- SnGeO4 (space group I41md), at 300 K: r²SCAN lattice thermal conductivity κ_L in the a direction 14 W/m·K, κ_L,b 14 W/m·K, LTC along the c-axis 24 W/m·K
- Y3AgGeS7 (space group No. 173): r²SCAN per-axis rms displacement of Ag atoms from equilibrium at 0 K 0.044 Å, per-axis rms displacement of Y atoms from equilibrium at 0 K 0.042 Å, per-axis rms displacement of Ge atoms from equilibrium at 0 K 0.040 Å, per-axis rms displacement of S atoms from equilibrium at 0 K 0.051 Å